Computed values

ScFePd2 [I4/mmm]
functional: r2SCAN
density: 8.25 g/cm³
energy above competing phases: 203 meV/atom
cohesive energy: 4.70 eV/atom
states at Fermi level: 0.53 per eV per atom

CeSnGe [Cmcm]
functional: PBEsol
density: 7.67 g/cm³
energy above competing phases: 56 meV/atom
states at Fermi level: 1.51 per eV per atom

ThPt3Be2 [P6/mmm]
functional: PBEsol
density: 15.25 g/cm³
energy above competing phases: -7 meV/atom
states at Fermi level: 0.46 per eV per atom

Cs3ScTe3 [P-1]
functional: r²SCAN+rVV10
density: 4.18 g/cm³
cohesive energy: 3.41 eV/atom

La2SnO [P4/nmm]
functional: r2SCAN
density: 6.42 g/cm³
energy above competing phases: -6 meV/atom
cohesive energy: 5.57 eV/atom
states at Fermi level: 0.28 per eV per atom

BaLaAlO4 [P212121]
functional: r2SCAN
density: 5.83 g/cm³
energy above competing phases: -12 meV/atom
cohesive energy: 6.40 eV/atom

Zr20Sb12N3Br [P-31m]
functional: r2SCAN
density: 7.66 g/cm³
energy above competing phases: 47 meV/atom
cohesive energy: 5.44 eV/atom
states at Fermi level: 0.41 per eV per atom

Cs2AgVTe4 [Fddd]
functional: r²SCAN+rVV10
density: 4.99 g/cm³
energy above competing phases: 20 meV/atom
cohesive energy: 3.19 eV/atom